Computed values

When BaV2F12 (C2) is calculated with r²SCAN and r²SCAN+rVV10, the ion-clamped dielectric constant is 2.50, the ε_ion is 3.24, the optical refractive index is 1.58, the birefringence Δn is 0.007, the R (below E_g) is 0.051 and the α_e is 16.7 Å³ per formula unit. When Ba3Ta6Si4O26 (P-62m) is calculated with DFT-HSE06, the ion-clamped dielectric constant is 3.62, the optical refractive index is 1.90, the birefringence Δn is 0.120, the R (below E_g) is 0.097 and the α_e is 60.8 Å³ per formula unit. We ran DFT-HSE06 on BaLaZnNbO6 (P1) and found that its ion-clamped dielectric constant is 4.51, its optical refractive index is 2.12, its birefringence Δn is 0.037, its R (below E_g) is 0.129 and its α_e is 17.0 Å³ per formula unit. We ran r²SCAN and HSE06 on Li3Gd(BO3)2 (P21/c) and found that its ion-clamped dielectric constant is 2.75, its ε_ion is 4.84, its optical refractive index is 1.66, its birefringence Δn is 0.066, its R (below E_g) is 0.061 and its α_e is 11.0 Å³ per formula unit. We ran DFT-HSE06 on Ba3Sc2O5Te (P4/mmm) and found that its ion-clamped dielectric constant is 4.67, its optical refractive index is 2.16, its birefringence Δn is 0.004, its R (below E_g) is 0.135 and its α_e is 27.6 Å³ per formula unit. We ran DFT-HSE06 on La2YInO6 (P21/c) and found that its ion-clamped dielectric constant is 4.09, its optical refractive index is 2.02, its birefringence Δn is 0.048, its R (below E_g) is 0.115 and its α_e is 17.8 Å³ per formula unit. We ran r²SCAN+U and PBEsol+U on Ba3TiMo2O9 (C2) and found that its ion-clamped dielectric constant is 7.91, its ε_ion is 29.2, its optical refractive index is 2.81, its birefringence Δn is 0.398, its R (below E_g) is 0.226 and its α_e is 33.3 Å³ per formula unit. We ran DFT-HSE06 on Cu2InGaO4 (P-3m1) and found that its ion-clamped dielectric constant is 4.56, its optical refractive index is 2.14, its birefringence Δn is 0.198, its R (below E_g) is 0.131 and its α_e is 12.7 Å³ per formula unit. We ran DFT-r2SCAN on double perovskite Ca2ScNbO6 and found that its ion-clamped dielectric constant is 4.53, its ε_ion is 31.5, its optical refractive index is 2.13, its birefringence Δn is 0.021, its R (below E_g) is 0.130 and its α_e is 15.7 Å³ per formula unit. When ScIn(AsO4)2 (I-4m2) is calculated with DFT-HSE06, the ion-clamped dielectric constant is 3.55, the optical refractive index is 1.88, the birefringence Δn is 0.132, the R (below E_g) is 0.094 and the α_e is 15.5 Å³ per formula unit. We ran DFT-HSE06 on Mg3CdO4 (Pmmm) and found that its ion-clamped dielectric constant is 3.47, its optical refractive index is 1.86, its birefringence Δn is 0.041, its R (below E_g) is 0.091 and its α_e is 8.97 Å³ per formula unit. When BaSrAl4O8 (Imm2) is calculated with DFT-r2SCAN, the ion-clamped dielectric constant is 2.87, the ε_ion is 6.94, the optical refractive index is 1.69, the birefringence Δn is 0.017, the R (below E_g) is 0.066 and the α_e is 17.7 Å³ per formula unit. We ran r²SCAN and r²SCAN+rVV10 on ScInSe3 (Cmc21) and found that its ion-clamped dielectric constant is 8.12, its ε_ion is 10.3, its optical refractive index is 2.85, its birefringence Δn is 0.574, its R (below E_g) is 0.231 and its α_e is 21.4 Å³ per formula unit. We ran DFT-HSE06 on Ag2HgI4 (I-4) and found that its ion-clamped dielectric constant is 4.85, its optical refractive index is 2.20, its birefringence Δn is 0.006, its R (below E_g) is 0.141 and its α_e is 34.1 Å³ per formula unit. When NZP-type RbZr2(AsO4)3 is calculated with DFT-r2SCAN, the ion-clamped dielectric constant is 3.03, the ε_ion is 7.55, the optical refractive index is 1.74, the birefringence Δn is 0.027, the R (below E_g) is 0.073 and the α_e is 28.6 Å³ per formula unit. We ran DFT-HSE06 on KAgNpS3 (Cmcm) and found that its ion-clamped dielectric constant is 5.41, its optical refractive index is 2.33, its birefringence Δn is 0.542, its R (below E_g) is 0.159 and its α_e is 21.5 Å³ per formula unit.